First-principles data

At the r2SCAN level, an O atom (bonded to 1 Ga and 2 Zn at 1.81 to 1.96 Å) in a-GaZnO (Ga:Zn = 1:1) (pristine, quenched model 3) (remark: such values missed their lab check; a learned potential made the glass) shows a ¹⁷O NMR quadrupolar coupling parameter C_Q of 4.98 MHz and an asymmetry ηQ of the quadrupole coupling tensor of 0.47. At the r2SCAN+rVV10 level, the removal of one surface atom as PF3(g) on HF/InP(110) (8.2 molecules nm⁻² adsorbed on the clean surface) (cell area 1.47 nm²) (remark: not checked against measurements; a rebuilt layer, which a real surface needn't reach; an upper bound) shows an energy of removal at the most favourable site found, using surface ligands where any are needed of 2.75 eV. According to r2SCAN, an O atom (bonded to 4 In; 3.59 Å from the defect) at interstitial H (charge +1; as a hydroxyl; nearest metals In at 2.4 Å, In at 2.4 Å, In at 2.5 Å, In at 2.7 Å and In at 3.5 Å) in In2O3 in the amorphous state (remark: such values missed their lab check; a learned potential made the glass; the structure isn't a minimum in HSE06) has a ¹⁷O NMR quadrupolar coupling parameter C_Q of -1.95 MHz and an asymmetry ηQ of the quadrupole coupling tensor of 0.76. According to HSE06, an Y–Ta defect pair (Y_Zr–Ta_Zr) in monoclinic O2Zr (charge +1, spin 1/2, about C1 symmetry, nucleus: Ta with 7 O at 1.91 to 2.23 Å, part of the defect, 3.71 Å from the atom with the most spin) (remark: transition-metal guests' couplings missed their lab check; the isotropic part lacks core polarization; in a test radical the isotropic part was over 25% off the all-electron value) has an anisotropic hf constant b(¹⁸¹Ta) (defined by A∥ = a + 2b) of 0.20 MHz. At the B2GP-PLYP-D3(BJ)//ωB97X-D3(BJ) level, gaseous AlCl2(iPr-amd) (name: dichloro(N,N'-diisopropylacetamidinato)aluminium) (remark: not checked against measurements; the ion is at best metastable; a dipole-bound anion wouldn't show in this basis) shows an adiabatic electron affinity EA_ad of -0.10 eV. At the HSE06 level, N on O's site near the interface of amorphous HfO2 on amorphous InGa3Zn2O8 (2.3 Å into the amorphous InGa3Zn2O8 from interface 1, at a site bonded to 2 Ga + 1 In) (remark: one site in one model; a metastable level; the glass itself may hold the carrier; includes a wider rearrangement of the stack; not converged with the cell's size; its depth differs with its charge; this method missed its lab check) shows an E − EV of amorphous InGa3Zn2O8 for the vertical +3 → +4 transition of 0.76 eV, an E_rel (q: +3 → +4, after the vertical transition) of 1.61 eV and a total mass-weighted displacement, +4/+3 of 5.7 amu^½ Å. According to B3LYP-D4/C-PCM, the AlN cluster model Al(OH)2(H2O)-NH2 in the intermediate state of its Al–N bond-breaking reaction with HF in water (3 further explicit waters, etchant at 1 mol/L, a path on which the metal first binds the new group; at this point: with the bond whole and a new group other than water on the metal) has a distance between the central Al and the leaving N of 2.042 angstrom, an internuclear separation R(Al–F) of the new bond of 1.734 angstrom and an angle θ between the newly formed bond and the bond to the leaving group (LG) of 90 degrees. At the r2SCAN level, diffusion of the Ir self-interstitial along the coincidence interface of IrAl(110) with Ta-terminated WC-type TaN(0001) (matched at 9:16 surface cells, rotated by 5.9°, TaN strained by -0.4% and -4.2%) (remark: this method missed its lab check; an idealized interface) shows an E_segr vs the same defect in bulk IrAl (<0 = bound) of -3.41 eV.